Simulation summary

Pd4SbTe6I (P3m1, No. 156) was studied in r2SCAN+rVV10, where its modulus of rigidity (G) equals 23 GPa and its modulus of elasticity equals 58 GPa.
KNaAl2Te2S2 (C2/c, No. 15) was studied in r2SCAN+rVV10, where its modulus of rigidity (G) equals 11 GPa and its modulus of elasticity equals 27 GPa.
Within r2SCAN+U, MnAlTi5TaO16 (P2, No. 3) is found to have a modulus of rigidity (G) of 107 GPa and a modulus of elasticity of 277 GPa.
Pr7O8Te2 (I4mm, No. 107) was studied in r2SCAN+rVV10, where its modulus of rigidity (G) equals 24 GPa and its modulus of elasticity equals 61 GPa.
Within r2SCAN+U, MoB2O6 (Pmn21, No. 31) is found to have a modulus of rigidity (G) of 17 GPa and a modulus of elasticity of 37 GPa.
Within r2SCAN+D4, CdP2O6N2H6 (P-3, No. 147) is found to have a modulus of rigidity (G) of 17 GPa and a modulus of elasticity of 46 GPa.
Pt2Zn (P2/m, No. 10) was studied in r2SCAN, where its modulus of rigidity (G) equals 70 GPa and its modulus of elasticity equals 191 GPa.
Within r2SCAN, Pt2PdSn (P4/mmm, No. 123) is found to have a modulus of rigidity (G) of 72 GPa and a modulus of elasticity of 192 GPa.
Within r2SCAN+rVV10, Ba2CaPd3O6 (Fmmm, No. 69) is found to have a modulus of rigidity (G) of 30 GPa and a modulus of elasticity of 80 GPa.
BaAl4S7 (Pmn21, No. 31) was studied in r2SCAN, where its modulus of rigidity (G) equals 21 GPa and its modulus of elasticity equals 52 GPa.
ThAl4C4 (P-3m1) was studied in r2SCAN, where its modulus of rigidity (G) equals 113 GPa and its modulus of elasticity equals 272 GPa.
Within r2SCAN+rVV10, Y6HfN6F2 (R-3m, No. 166) is found to have a modulus of rigidity (G) of 102 GPa and a modulus of elasticity of 248 GPa.